DFT results

| Formula | System | Functional | Remark | Defect level (+2/+1) above EV of a-In2O3 [eV] | Defect level (+1/0) above EV of a-In2O3 [eV] |
|---|---|---|---|---|---|
| an O vacancy with added S near the interface of amorphous HfO2 on amorphous In2O3 | 2.4 Å into the amorphous In2O3 from interface 1 | TASK | one site in one model; a metastable level in HSE06; the glass itself may hold the carrier; includes a wider rearrangement of the stack; its depth differs with its charge; the same calculation in HSE06 missed its lab check | 1.86 | 0.31 |